Computed values

reactant complex (RC) of Ta(N(CH3)2)5 + HCOOH → Ta(N(CH3)2)4(HCOO) + HN(CH3)2, a gas-phase protolysis, singlet by PW6B95-D3(BJ)//ωB97X-D3(BJ) (remark: not checked against measurements) → H(298 K) − ΣH(free reactants, 298 K) -34.6 kJ/mol
the reactant complex of the gas-phase abstraction RhH(PF3)4 + NH2 → Rh(PF3)4 + NH3, doublet by ωB97M-V//ωB97X-D3(BJ) (remark: not checked against measurements) → H(298 K) − ΣH(free reactants, 298 K) -6.4 kJ/mol
reactant complex of the gas-phase oxidative addition Rh(C2H4)2(acac) + HF → RhH(C2H4)2(acac)F, singlet; acac: acetylacetonate by PBE0-D3(BJ)//ωB97X-D3(BJ) (remark: not checked against measurements) → H(298 K) − ΣH(free reactants, 298 K) -41.7 kJ/mol
product complex of the gas-phase protonolysis Zr(N(CH3)2)4 + HCOOH → Zr(N(CH3)2)3(HCOO) + HN(CH3)2, singlet by r²SCAN-D4//ωB97X-D3(BJ) (remark: not checked against measurements) → H(298 K) − ΣH(free reactants, 298 K) -177.6 kJ/mol
reactant complex of the gas-phase protolysis TaH3Cp2 + HBr → TaH2Cp2Br + H2, singlet by PW6B95-D3(BJ)//ωB97X-D3(BJ) (remark: not checked against measurements) → H(298 K) − ΣH(free reactants, 298 K) -32.4 kJ/mol
an intermediate of the gas-phase ligand exchange GaH(C2H5)2 + BH3 → GaH2(C2H5) + BH2CH2CH3, singlet, with both the old and the new bonds by PW6B95-D3(BJ)//ωB97X-D3(BJ) (remark: not checked against measurements) → H(298 K) − ΣH(free reactants, 298 K) -123.1 kJ/mol
product complex of the gas-phase ligand exchange TiH(N(CH3)2)2Cl + SiH4 → TiH2(N(CH3)2)2 + SiH3Cl, singlet by r²SCAN-D4//ωB97X-D3(BJ) (remark: not checked against measurements) → H(298 K) − ΣH(free reactants, 298 K) 79.5 kJ/mol
ReCl5·(CH3)2NNH2 adduct preceding gas-phase protolysis to Re(CH3N(CH3)NH)Cl4 and HCl, triplet by r²SCAN-D4//ωB97X-D3(BJ) (remark: not checked against measurements; strong spin-orbit coupling is left out) → H(298 K) − ΣH(free reactants, 298 K) -116.5 kJ/mol